Calculations on the aqueous cleavage of the Si-O bond of Si-OH at a corner of the cage Si4O6, whose other corners bear H (a cluster model of SiO2) by F⁻ (3 further explicit waters, etchant at 1 mol/L, an alternative to the lowest path found, associative path) with ωB97M-V/C-PCM//B3LYP-D4 (remark: this method missed its lab check) yield a Gibbs energy barrier at 25 °C (largest rise from the reactants or any minimum reached first) of 117.3 kJ/mol.